1. HfO2 (space group Pca21), Al on Hf's site next to Ta on Hf's site, charge +1, spin 1/2, about C1 symmetry, nucleus: Hf with 7 O at 2.01 to 2.33 Å, 2.33 Å from the atom with the most spin: DD-PBE0 on HSE06 geometries (remark: the electron may be partly the host's own; the isotropic part lacks core polarization) A<sub>iso</sub>(¹⁷⁷Hf) -8.02 MHz, ¹⁷⁷Hf anisotropic hyperfine parameter b (A∥ = a + 2b) -0.18 MHz